{"compound": "Ba4Lu3O10Y", "space_group": "C2", "method": "MACE-MPA-0 (machine-learned potential)", "compression modulus [GPa]": 91}
{"compound": "AuClRb2", "space_group": "R-3m", "method": "SevenNet-0+D3(BJ) (machine-learned potential)", "remark": "doubtful: it relaxed to a cell whose proportions differ from the given one's by over 8%", "compression modulus [GPa]": 18}
{"compound": "ClCuF5LiSr", "space_group": "P1", "method": "SevenNet-0 (machine-learned potential)", "compression modulus [GPa]": 44}
{"compound": "GaMgSc2", "space_group": "P4/mmm", "method": "HSE06", "compression modulus [GPa]": 67}
{"compound": "YRu6P4", "space_group": "P-6m2", "method": "PET-OMAD-S (machine-learned potential)", "compression modulus [GPa]": 236}
{"compound": "O2Pd", "space_group": "R-3m", "method": "optPBE-vdW", "compression modulus [GPa]": 66}
{"compound": "GaY4N5", "space_group": "Imm2", "method": "PET-OMat-S+D3(BJ) (machine-learned potential)", "compression modulus [GPa]": 116}
{"compound": "Cu2GeSSe2", "space_group": "Cmc21", "method": "PET-OMat-S (machine-learned potential)", "compression modulus [GPa]": 63}
{"compound": "CoTa2V3", "space_group": "R-3m", "method": "PET-OMat-S (machine-learned potential)", "compression modulus [GPa]": 198}
{"compound": "Ir2Mo2RhRu3", "space_group": "Amm2", "method": "PET-OMat-S (machine-learned potential)", "compression modulus [GPa]": 287}
{"compound": "AlAsB3P3", "space_group": "Pm", "method": "PBEsol", "compression modulus [GPa]": 129}
{"compound": "HfO6Pb2Sn", "space_group": "R3", "method": "PBEsol", "compression modulus [GPa]": 37}